First-principles data

ordered Hg$_{0.75}$Zn$_{0.25}$Se (R3m), +1% biaxial strain parallel to (11$\bar{2}$0)
functional: PBEsol
lowest optical phonon at the zone centre (negative if imaginary): 20.79 cm⁻¹